{"compound": "MgIn7", "space_group": "Fm-3m", "method": "r2SCAN meta-GGA", "ħω_ph at 50% of cumulative ρ(77 K) [meV]": 5.8}
{"compound": "La2Pd2In", "space_group": "P4/mbm", "method": "r2SCAN meta-GGA", "ħω_ph at 50% of cumulative ρ(77 K) [meV]": 8.4}
{"compound": "MoCoP2", "space_group": "P63/mmc", "method": "r2SCAN meta-GGA", "ħω_ph at 50% of cumulative ρ(77 K) [meV]": 15}
{"compound": "SmRhGe", "space_group": "Pnma", "method": "r2SCAN meta-GGA", "ħω_ph at 50% of cumulative ρ(77 K) [meV]": 10}